Within r²SCAN, an In atom (bonded to 6 O; 3.84 Å from the defect) at interstitial H (charge +1; as a hydroxyl; nearest metals Ga at 2.4 Å, Zn at 2.5 Å, Ga at 3.2 Å, Ga at 3.3 Å and In at 3.4 Å) in a-InGaZnO4 (cooling rate 270 K/ps) (remark: not checked against measurements; a learned potential made the glass; without the cell's charged background, about 0.2 eV higher per unit of positive charge; with the core hole its sign may differ) is found to have an initial-state In 1s core-level shift (CLS) from the mean In binding energy in the defect-free film of 0.04 eV and a change in the atom's initial-state In 1s binding energy on introducing the defect of 0.17 eV.

Within r²SCAN, an In atom (bonded to 6 O; to 5 O without the defect; 3.57 Å from the defect) at an O vacancy (charge 0; the missing O was bonded to 3 In; nearest metals In at 2.1 Å, In at 2.2 Å, In at 2.8 Å, In at 3.6 Å and In at 3.6 Å) in amorphous InGaZnO_x (In/Ga/Zn molar ratio 10/1/1) (remark: not checked against measurements; a learned potential made the glass; it may ionize in a larger cell; includes a lasting rearrangement of the glass; with the core hole its sign may differ) is found to have an initial-state In 1s core-level shift (CLS) from the mean In binding energy in the defect-free film of 0.19 eV and a change in the atom's initial-state In 1s binding energy on introducing the defect of 0.01 eV.

Within r²SCAN, an In atom (bonded to 6 O; 3.71 Å from the defect) at an O vacancy holding one H (charge -1; as H on metal; the missing O was bonded to 4 In; nearest metals In at 2.0 Å, In at 2.2 Å, In at 2.3 Å, In at 2.6 Å and Zn at 3.5 Å) in amorphous InZnO_x (In/Zn = 2/1) (remark: not checked against measurements; a learned potential made the glass; it may ionize in a larger cell; metals trap two of the electrons, and in HSE06 such forms are almost never as stable as charge +1; without the cell's charged background, about 0.2 eV higher per unit of positive charge; with the core hole its sign may differ) is found to have an initial-state In 1s core-level shift (CLS) from the mean In binding energy in the defect-free film of 0.11 eV and a change in the atom's initial-state In 1s binding energy on introducing the defect of -0.03 eV.

Within r²SCAN, an In atom (neighbours O at 2.08, 2.09, 2.17, 2.26, 2.28 and 2.28 Å; nearest metal Zn at 3.01 Å; 2.67 Å from the defect) at interstitial H (charge +1; as a hydroxyl; nearest metals Zn at 2.4 Å, Zn at 2.5 Å, In at 2.6 Å, In at 2.7 Å and In at 2.7 Å) in amorphous InZnO_x (In/Zn = 1/3) (remark: not checked against measurements; a learned potential made the glass; without the cell's charged background, about 0.2 eV higher per unit of positive charge; with the core hole its sign may differ) is found to have an initial-state In 1s core-level shift (CLS) from the mean In binding energy in the defect-free film of -0.27 eV and a change in the atom's initial-state In 1s binding energy on introducing the defect of 0.30 eV.